Simulation summary

Crystal & Space group & Method & Remark & Formation energy referenced to the P4/mbm phases of Rb$_{2}$FBr and Rb$_{2}$FCl [meV/atom] \\
\hline
Rb$_{4}$F$_{2}$BrCl & No. 83 & SevenNet-0 (machine-learned potential) & doubtful: the cell and its end members may not have kept one structure & 1.046 \\